According to PBEsol+SOC, a neutral W vacancy in FrLiWO4 (I-4) (28-atom cell) (remark: doubtful: the cell's symmetry or starting geometry may have kept it from a lower structure) has a total spin moment per cell of 5.998 Bohr magnetons and a largest atomic spin magnetic moment of 1.218 Bohr magnetons.
At the vdW-DF-cx level, neutral V_Ba in Ba2AuInO4 (P4/mmm) (32-atom supercell) (remark: doubtful: the moment doesn't fit the electron count, so bands are partly filled on this k-mesh) shows a total spin moment per cell of 1.887 Bohr magnetons and a largest atomic spin magnetic moment of 0.169 Bohr magnetons.
According to DFT-r2SCAN, Br_Cl (5-fold site) in FrCuCl3 (C2/c) (1 out of 18) has a total spin moment per cell of 6 Bohr magnetons and a largest atomic spin magnetic moment of 0.583 Bohr magnetons.
According to TM, a neutral Ru interstitial in SrRuCoO6 (P312) (27-atom cell) (remark: doubtful: the moment doesn't fit the electron count, so bands are partly filled on this k-mesh) has a total spin moment per cell of 2.866 Bohr magnetons and a largest atomic spin magnetic moment of 1.520 Bohr magnetons.
According to DFT-PBEsol, Al_Ge in Ga2Ge2O7 (C2/m) (1 out of 6) (remark: doubtful: the cell isn't fully relaxed) has a total spin moment per cell of 1 Bohr magnetons and a largest atomic spin magnetic moment of 0.371 Bohr magnetons.
At the DFT-PBEsol level, neutral V_O (4-fold site) in BaFeS2O8 (P-3) (36-atom supercell) (remark: doubtful: the cell isn't fully relaxed) shows a total spin moment per cell of 12 Bohr magnetons and a largest atomic spin magnetic moment of 3.450 Bohr magnetons.
At the r2SCAN+rVV10 level, Au_Sn in orthorhombic Cd2SnO4 (1 out of 4) shows a total spin moment per cell of 0.938 Bohr magnetons and a largest atomic spin magnetic moment of 0.370 Bohr magnetons.
According to DFT-PBEsol, neutral V_O (next to 2 Li and 2 Nb) in Li2TaNbO6 (Pmm2) (40-atom supercell) (remark: doubtful: the moment doesn't fit the electron count, so bands are partly filled on this k-mesh) has a total spin moment per cell of 1.111 Bohr magnetons and a largest atomic spin magnetic moment of 0.117 Bohr magnetons.
At the r2SCAN0 level, neutral Cu_i in CsAgCl2 (P4/nmm) (32-atom supercell) (remark: doubtful) shows a total spin moment per cell of 1 Bohr magnetons.
According to DFT-PBEsol, Zr_Nb in YNbO4 (P2/c) (1 out of 4) has a total spin moment per cell of 0.945 Bohr magnetons and a largest atomic spin magnetic moment of 0.182 Bohr magnetons.
According to DFT-PBEsol, Cd_V in cubic HfV2O7 (Pa-3) (1 out of 8) has a total spin moment per cell of 3 Bohr magnetons and a largest atomic spin magnetic moment of 0.597 Bohr magnetons.
At the r2SCAN+D4 level, Cu_Cd in Cs2CdS2 (Ibam) (1 out of 6) shows a total spin moment per cell of 1 Bohr magnetons and a largest atomic spin magnetic moment of 0.423 Bohr magnetons.